Simulation summary

[r2SCAN+rVV10] monoclinic Rb₂AlOHF₅ (P2): formation energy from the elements = -2.9 eV per atom
[r2SCAN] orthorhombic Ti₃BeB₅ (Imma): formation energy from the elements = -1.0 eV per atom
[r2SCAN+rVV10] monoclinic Cu₂Ga₂SeS₃ (C2): formation energy from the elements = -0.7 eV per atom
[r2SCAN] orthorhombic YThO₂N (Ibca): formation energy from the elements = -3.2 eV per atom
[r2SCAN] trigonal TaCu₃Po₄ (P3m1): formation energy from the elements = 0.2 eV per atom
[r2SCAN] monoclinic SrSb₃ (C2/m): formation energy from the elements = -0.5 eV per atom
[r2SCAN+U+rVV10] K2Co2O5 (Cmce): formation energy from the elements = -1.2 eV per atom
[r2SCAN+U] rhombohedral LaMoO₃ (R3̄): formation energy from the elements = -2.8 eV per atom